DFT results

HSEsol gives the (100) surface of Pt3Si [Pnma] (11.0 Å film) an average DOS within approximately ±0.2 eV of the Fermi level of 0.270 states/eV per atom.

HSE06 predicts that the (10-10) hexagonal ScZrIn surface [P63/mmc, #194] (8.6 Å film) (remark: doubtful: the cells may differ in a second way, such as a distortion that only some of them made, so their differences needn't come from the stated change) has an average DOS within approximately ±0.2 eV of the Fermi level of 0.776 states/eV per atom.

WC gives the (10-10) surface of Ba6Pt2Au [P-31m] (20.5 Å film) an average DOS within approximately ±0.2 eV of the Fermi level of 0.598 states/eV per atom.

HSE12s predicts that the (100) monoclinic FeIr2 surface [C2/m, #12] (9.3 Å film) (remark: not the ground state) has an average DOS within approximately ±0.2 eV of the Fermi level of 0.469 states/eV per atom, a spin polarization ratio near the Fermi energy of -4.27 % and a highest spin magnetic moment among all atomic sites of 3.740 Bohr magnetons.

r²SCAN+rVV10 predicts that the (010) monoclinic TaNi4Ga surface [C2/m, #12] (11.7 Å film) has an average DOS within approximately ±0.2 eV of the Fermi level of 0.659 states/eV per atom.

rMS-RPBEl gives the (110) surface of Ti2WAl [P4/mmm] (9.1 Å film) an average DOS within approximately ±0.2 eV of the Fermi level of 0.949 states/eV per atom.

r²SCAN gives the (110) tetragonal Ti2RuNi2Al5 surface [P4/mmm, #123] (8.2 Å film) an average DOS within approximately ±0.2 eV of the Fermi level of 0.581 states/eV per atom.

HSE12s predicts that the (10-11) rhombohedral GaSb surface [R-3m, #166] (11.1 Å film) has an average DOS within approximately ±0.2 eV of the Fermi level of 0.363 states/eV per atom.

r²SCAN gives the (100) monoclinic Pt2Au3Ag2 surface [C2/m, #12] (9.5 Å film) an average DOS within approximately ±0.2 eV of the Fermi level of 0.462 states/eV per atom.

r²SCAN gives the (100) monoclinic Cu2InSi surface [P21/m, #11] (7.9 Å film) (remark: doubtful) an average DOS within approximately ±0.2 eV of the Fermi level of 0.427 states/eV per atom.

r²SCAN predicts that a thin film exposing the (100) face of BaMg2Ge2 (about 9 Å thick, with Cd for the outermost Mg) has an average DOS within approximately ±0.2 eV of the Fermi level of 0.359 states/eV per atom.

PBEsol gives the (111) surface of Mg6In2N [Fm-3m] (15.3 Å film) an average DOS within approximately ±0.2 eV of the Fermi level of 0.441 states/eV per atom.

r²SCAN+rVV10 gives the (100) surface of CrRu3 [Imm2] (5.3 Å film) (remark: doubtful: a missing or small moment may come from starting with too little spin, or none) an average DOS within approximately ±0.2 eV of the Fermi level of 1.246 states/eV per atom.

r²SCAN gives tetragonal Ti4IrCo [P4/mmm, #123] an average DOS within approximately ±0.2 eV of the Fermi level of 0.582 states/eV per atom, a spin polarization ratio near the Fermi energy of 3.55 % and a highest spin magnetic moment among all atomic sites of 1.227 Bohr magnetons.

HSE06 gives a thin film exposing the (110) face of CaLaPdAu (about 10 Å thick, with Cu for the outermost Au) an average DOS within approximately ±0.2 eV of the Fermi level of 0.631 states/eV per atom.

HSE12 gives a thin film exposing the (100) face of Pd4AgSn (about 8 Å thick (on the ordered crystal's own axes)) an average DOS within approximately ±0.2 eV of the Fermi level of 0.266 states/eV per atom.

r²SCAN gives the (001) surface of ZrAg4 [Immm] (21.8 Å film) an average DOS within approximately ±0.2 eV of the Fermi level of 0.438 states/eV per atom.

WC gives the (0001) surface of Mg2Ga [P63/mmc] (14.4 Å film) an average DOS within approximately ±0.2 eV of the Fermi level of 0.397 states/eV per atom.

PBEsol predicts that the (11-20) surface of Ge5Si4C [R3m] (5.7 Å film) has an average DOS within approximately ±0.2 eV of the Fermi level of 0.237 states/eV per atom.

r²SCAN predicts that the (010) surface of NbPtGe [P21/m] (5.8 Å film) has an average DOS within approximately ±0.2 eV of the Fermi level of 0.794 states/eV per atom.

HSE06 predicts that the (001) monoclinic NiTi surface [P21/m, #11] (18.6 Å film) has an average DOS within approximately ±0.2 eV of the Fermi level of 0.337 states/eV per atom.

WC predicts that the (110) surface of Y2RuNi [Fm-3m] (9.5 Å film) (remark: doubtful) has an average DOS within approximately ±0.2 eV of the Fermi level of 0.803 states/eV per atom.

r²SCAN gives the (001) orthorhombic Y6Ru5Ag surface [Immm, #71] (7.2 Å film) an average DOS within approximately ±0.2 eV of the Fermi level of 1.087 states/eV per atom.

PBEsol predicts that the (010) monoclinic CoCu4Al5 surface [C2/m, #12] (4.0 Å film) has an average DOS within approximately ±0.2 eV of the Fermi level of 0.520 states/eV per atom, a spin polarization ratio near the Fermi energy of -2.64 % and a highest spin magnetic moment among all atomic sites of 0.522 Bohr magnetons.

HISS+SOC predicts that a thin film exposing the (100) face of BaCaZn (about 14 Å thick (on the ordered crystal's own axes)) has an average DOS within approximately ±0.2 eV of the Fermi level of 0.807 states/eV per atom.

PBEsol gives the (10-10) hexagonal Zr2Fe3Si surface [P63/mmc, #194] (4.3 Å film) an average DOS within approximately ±0.2 eV of the Fermi level of 1.163 states/eV per atom, a spin polarization ratio near the Fermi energy of -35.87 % and a highest spin magnetic moment among all atomic sites of 2.180 Bohr magnetons.

N12 predicts that the (11-20) hexagonal MnFe surface [P-6m2, #187] (4.9 Å film) (remark: doubtful) has an average DOS within approximately ±0.2 eV of the Fermi level of 1.409 states/eV per atom, a spin polarization ratio near the Fermi energy of 5.56 % and a highest spin magnetic moment among all atomic sites of 2.497 Bohr magnetons.

LDA gives Hf4TiC2N3 [Immm] an average DOS within approximately ±0.2 eV of the Fermi level of 0.320 states/eV per atom.

HSE06 predicts that the (10-10) surface of Ca2YGa6 [P6/mmm] (6.3 Å film) (remark: doubtful) has an average DOS within approximately ±0.2 eV of the Fermi level of 0.501 states/eV per atom.

HSE06 gives the (10-10) surface of Ta2IrAl3 [P63/mmc] (4.4 Å film) an average DOS within approximately ±0.2 eV of the Fermi level of 0.566 states/eV per atom.

HSE06 gives the (11-20) rhombohedral Mg4Ag3Ge surface [R-3m, #166] (7.0 Å film) (remark: doubtful) an average DOS within approximately ±0.2 eV of the Fermi level of 0.229 states/eV per atom.

r²SCAN+SOC gives the (11-20) surface of Y3AsS2 [P-3m1] (9.8 Å film) an average DOS within approximately ±0.2 eV of the Fermi level of 0.543 states/eV per atom.